{"formula": "In2 Li1 P1 S2", "sg": "P4̄m2", "xc": "r2SCAN+rVV10", "density ρ [g/cm3]": 3.92, "energy above the lowest-energy combination of other phases [meV atom⁻¹]": 11, "cohesion energy [eV atom⁻¹]": 3.62}